First-principles data

With DFT (LDA), we obtain for orthorhombic MgBa2P2 (No. 36) a hole mass (harmonic mean over directions) of 0.467 m_e.